First-principles data

Crystal & Symmetry & System & Functional & Remark & Result \\
\hline
ordered Hf$_{0.5}$Zr$_{0.5}$V$_{2}$H$_{4}$ & #82 & - & r²SCAN & doubtful: it includes the strain energy of another functional's geometry & mixing energy relative to HfV$_{2}$H$_{4}$ and ZrV$_{2}$H$_{4}$ in the I41/a structure -0.237 meV/atom \\
SnSi$_{2}$Ge$_{3}$ & #119 & (100) surface, 6.1 Å film, hydrogen-capped & PBE0@PBE & - & calculated smallest valence-to-conduction band gap at the same k-point 2.385 eV \\
K$_{2}$TaSbO$_{6}$ & #123 & - & SevenNet-l3i5 (machine-learned potential) & - & volume 13.0 Å^3/atom \\
GeSSe & P3m1 & - & r2SCAN+D3(BJ) & - & volume 21.1 Å^3/atom \\